First-principles data

crystal & case & theory & ¹¹B quadrupolar coupling constant C$_Q$ [MHz] & net unpaired spin inside the atomic Voronoi polyhedron [electrons] \\
\hline
hexagonal BN & C on the N site (C$_{\mathrm{N}}$), at the measured lattice, charge 0, spin 1/2, about D3h symmetry, nucleus: B with 3 N at 1.44 to 1.45 Å, 3.85 Å from the atom with the most spin, mean of 6 alike & r2SCAN on HSE06 geometries & 3.78 & 0.000 \\